Computed values

crystal  symmetry  functional  remark  result
InGaAs (In content 18.75%)/AlGaAs (Al content 37.5%) on a (001) GaAs substrate  -  HSE06+SOC  -  barrier height for electrons going from In0.1875Ga0.8125As to Al0.375Ga0.625As 0.488 eV; barrier height for holes going from In0.1875Ga0.8125As to Al0.375Ga0.625As 0.290 eV; calculated E_g(In0.1875Ga0.8125As) 1.03 eV; calculated E_g(Al0.375Ga0.625As) 1.81 eV
P63/mmc Zr(0001)/P4/nmm Ba2OTe(001), lattice match 2  -  r2SCAN+rVV10  this method failed a lab check: work of separation  separation work 0.849 J/m^2
P-3m1 Cs2PtC2(10-10)/F-43m BeTe(110) heterostructure  -  r2SCAN+rVV10 with HSE06 band edges  -  barrier height for holes going from Cs2PtC2 to BeTe 2.04 eV; barrier height for electrons going from BeTe to Cs2PtC2 1.17 eV
ZnS/MgS on a (001) Zn0.5Mg0.5S substrate  -  HSE06+SOC  -  barrier height for electrons going from ZnS to MgS 0.328 eV; barrier height for holes going from ZnS to MgS 1.04 eV; calculated E_g(ZnS) 3.18 eV; calculated E_g(MgS) 4.55 eV
Fddd BaAu2P4(111)/Cmcm Ta3N5(001)  -  r2SCAN+rVV10  -  separation work 1.40 J/m^2; shortest distance across the interface 2.06 angstrom; interfacial dipole shift 0.329 eV
I41/amd Sn(110) on P4/mmm TiAlN2(001) [rock salt (100)], fit 2  -  r2SCAN+rVV10  -  separation work 1.45 J/m^2; shortest distance across the interface 2.88 angstrom; work function of Sn minus that of TiAlN2 2.86 eV
zircon-structured ZrSiO4(101) with a Ni(001) overlayer  -  r2SCAN+rVV10  -  film–substrate separation 1.90 angstrom
LaSi on SiGe(001)  -  r2SCAN with HSE06 band edges  this method failed a lab check: a barrier's change between two nitrides or other such compounds on Si or Ge  φ_Bn 0.436 eV; φ_Bp 0.598 eV
Ibam Ba2ZnAs2(110)/P-3m1 SnS2(0001) heterostructure  -  r2SCAN+rVV10 with HSE06 band edges  -  barrier height for holes going from Ba2ZnAs2 to SnS2 1.95 eV; barrier height for electrons going from SnS2 to Ba2ZnAs2 0.782 eV
Im-3m Na(110)/P4132 Ta3Al2C(110)  -  r2SCAN+rVV10  -  separation work 1.29 J/m^2; shortest distance across the interface 2.76 angstrom; work function of Na minus that of Ta3Al2C -1.33 eV
Fm-3m MgO(100)/F-43m ZnTe(110) heterostructure  -  r2SCAN+rVV10 with HSE06 band edges  -  barrier height for holes going from MgO to ZnTe -1.14 eV; barrier height for electrons going from ZnTe to MgO 3.52 eV
BaSb2O6  No. 162  HSE06 hybrid DFT  -  calculated minimum direct band gap 4.94 eV; calculated SOC-corrected band gap 4.83 eV
SiO2(100) (rutile type) with a Sn(100) overlayer  -  r2SCAN+rVV10  -  film–substrate separation 3.22 angstrom
P-4m2 AlInP2(112) [zincblende (110)] on P-3m1 SnSe2(0001)  -  r2SCAN+rVV10 with HSE06 band edges  -  barrier height for holes going from AlInP2 to SnSe2 0.0633 eV; barrier height for electrons going from SnSe2 to AlInP2 0.982 eV
K0.5Ag0.5Ta0.5Nb0.5O3/Sr0.5Pb0.5TiO3 on a (001) K0.5Ag0.5Ta0.5Nb0.5O3 substrate  -  a dielectric-dependent hybrid+SOC  -  barrier height for holes going from K0.5Ag0.5Ta0.5Nb0.5O3 to Sr0.5Pb0.5TiO3 -0.735 eV; calculated E_g(K0.5Ag0.5Ta0.5Nb0.5O3) 3.11 eV; calculated E_g(Sr0.5Pb0.5TiO3) 2.60 eV
Pnma Cr3C2(100) on top of P63/mmc Al5C3N(0001)  -  r2SCAN+rVV10 with HSE06 band edges  this method failed a lab check: a barrier's change between two metals on one substrate  φ_Bn 0.575 eV; φ_Bp 1.73 eV